Computed values

LuTl₃ (#221) by r²SCAN → ΔHf -0.2 eV per atom
ordered Hf₁.₅Ti₀.₅NCl₂ (#6) by r2SCAN+rVV10 → ΔHf -1.9 eV per atom
Hg₂TeO₄ (#15) by r2SCAN+rVV10 → ΔHf -0.7 eV per atom
NaLiBa2Sb2 (Pmma) by r2SCAN+rVV10 → ΔHf -1.1 eV per atom
LuTaCN (#129) by r2SCAN+rVV10 → ΔHf -1.4 eV per atom
anti-K2NiF4-type Ca₄As₂O by r²SCAN → ΔHf -2.0 eV per atom
Ti2Sn (I4/mmm) by r²SCAN → ΔHf -0.3 eV per atom
ScCO₃(OH) (#12) by r2SCAN+D4 → ΔHf -2.2 eV per atom
TaO₂(ClO₂) (#7) by r2SCAN+rVV10 → ΔHf -1.6 eV per atom
SrPdS₂ (#63) by r²SCAN → ΔHf -1.4 eV per atom
LaAg₃Al₂ (#191) by r²SCAN → ΔHf -0.3 eV per atom
KSeO2F (Pc) by r²SCAN → ΔHf -1.6 eV per atom
Tl₄CaI₂Br₄ (#128) by r2SCAN+rVV10 → ΔHf -1.2 eV per atom
BiCuSe₂ (#62) by r2SCAN+rVV10 → ΔHf -0.3 eV per atom [experiment: BiCuSe2 (phase not stated): formation enthalpy = -105.9 kJ/mol, or -0.2744 eV/atom (298 K, EMF)]
CsSn₂I₄Br (#140) by r2SCAN+rVV10 → ΔHf -0.9 eV per atom
PdBeSi3 (P3m1) by r²SCAN → ΔHf 0.0 eV per atom